Crystal  Case  Functional  Remark  Result
Si(100)(2×1)-F, one F atop each dimer atom  etch step (*Si)SiF3 → *SiF + SiF2(g) (SiF2 leaving; once the site has reacted with 2 F2), 1.18 nm² slab cell  ωB97M-V//r²SCAN+rVV10 with a CCSD(T) cluster correction  r2SCAN+rVV10 missed its lab check on barriers  reverse activation barrier relative to the adsorbed products 0.30 eV
dimerized Ge(100)-(2×1) with one terminal Ge-H bond per dimer atom  etch step (*Ge)2Ge(OH)2 + H2O(g) + NH3(g) → (*Ge)Ge(OH)3 + *GeH + NH3(g) (H2O breaking the Ge-Ge back bond, with NH3 as the proton's relay; once the site has reacted with 1 H2O), A_cell = 1.28 nm²  HSE06-D3(BJ)//r²SCAN+rVV10 with a ωB97M-V cluster correction  r2SCAN+rVV10 missed its lab check on barriers; a barrierless path may exist; a higher saddle may lie on the way; the saddle covers only a later part of the step; the saddle covers only part of the step  Ea,rev (from adsorbed products) 1.09 eV
α-cristobalite SiO2(101) slab terminated by 4.9 single Si–OH groups per nm² of surface  etch step (*O)3Si(CH3) + Cl(g) → (*O)3Si(CH2•) + HCl(g) (Cl• taking H), A_cell = 1.63 nm²  HSE06-D3(BJ)//r²SCAN+rVV10  this method missed its lab check on barriers; semilocal DFT tends to lower or remove radicals' barriers; the product is barely a minimum  Ea,rev (from adsorbed products) 0.05 eV
(0001) surface of β-Si3N4 terminated by OH (6.0 nm⁻²) and NH (6.0 nm⁻²)  etch step (*N)2Si(OH)2 + H2O(g) → (*N)Si(OH)3 + *NH (H2O breaking the Si-N back bond; once the site has reacted with 1 H2O; the site also has a dative bond to *NH2), A_cell = 1.50 nm²  RPBE//r²SCAN+rVV10  r2SCAN+rVV10 missed its lab check on barriers; a higher saddle may lie on the way; includes the relief of any strain from the step before; other bonds change too; the surface is metastable, as it has a lower form  activation energy of the reverse reaction 2.57 eV